First-principles data

CrMoWC3 (space group P-6, #174) by DFT (PBEsol) → computed energy gap 0.00 eV
Al2Ga2BAs5 (space group R3m, #160) by DFT-LDA → computed energy gap 0.18 eV